{"compound": "LuGa2Al4P7", "space_group": "Imm2", "method": "PET-OMAD-S (machine-learned potential)", "volume [Å³/atom]": 21}